Simulation summary

formula & symmetry & functional & v_t (polycrystal) [km/s] & Debye temperature from elastic wave velocities [K] \\
\hline
K3RbSeS4 & R3m & MACE-MPA-0 (machine-learned potential) & 1.693 & 175.6 \\